Calculated properties

- BaGeP$_{2}$ [I-42d], (110) facet, film thickness 20.3 Å: HSE06 theoretical lowest direct band-gap energy E$_{dir}$ 1.767 eV
- ordered W$_{0.5}$Mo$_{0.5}$S$_{0.5}$Se$_{1.5}$, neutral vacancy on the selenium sublattice (site 2 of 3) in a sheet, 36-atom host supercell, chemical potentials taken from the elemental phases: PET-OMAD-S+D3(BJ) (machine-learned potential) formation enthalpy 2.79 eV
- In$_{8}$GaSn$_{6}$ [R-3], silicon-on-indium substitution (13-fold site), on 1 of 16 sublattice sites: PBEsol density of states within about 0.4 eV of the Fermi energy 0.479 states/eV per atom
- CsKPtTe$_{2}$ [Imm2]: PBEsol directional harmonic mean hole mass ⟨1/m$_{h}$*⟩⁻¹ 0.767 m_0, modulus of rigidity (Hill average) 7.16 GPa, Young's modulus E in the Hill approximation 19.52 GPa, ν$_{H}$ 0.363, longitudinal sound velocity v$_{l}$ (polycrystalline) 2.367 km s⁻¹, v$_{t}$ (polycrystal) 1.097 km s⁻¹
- BaMg2AgSi [I4mm], (100) surface, 6.8 Å film: r2SCAN electron work function 3.43 eV
- La$_{3}$GeS$_{2}$ [P-3m1], (11-20) facet, film thickness 8.5 Å: r2SCAN+SOC density of states within about 0.2 eV of the Fermi energy 0.467 states/eV per atom
- Ni$_{3}$Fe [P6$_{3}$/mmc], (0001) facet, film thickness 6.0 Å: r2SCAN (remark: doubtful) spin polarization near the Fermi level -70.24 %
- PaO2 [Fm-3m], (110) surface, 9.5 Å film: PET-OMat-S (machine-learned potential) γ$_{surf}$ 1.13 J/m^2
- IrIn2 [I4/mcm]: r2SCAN+rVV10 density of states within about 0.2 eV of the Fermi energy 0.449 states/eV per atom
- Rh$_{2}$PtIn [I4/mmm], neutral indium antisite on the platinum site, 32-atom host supercell, chemical potentials taken from the elemental phases: HSE06 (remark: doubtful: it includes the strain energy of another functional's geometry) formation enthalpy -1.20 eV
- CaAl2O4 [P21/m], Zr substituting for Al (site 2 of 2), 1 in 8: r2SCAN+D3(BJ)-ATM energy of substitution 3.23 eV
- TiTa$_{2}$NbMo$_{4}$ [R-3m], (11-20) facet, film thickness 11.3 Å: r2SCAN+SOC theoretical band gap 0.00 eV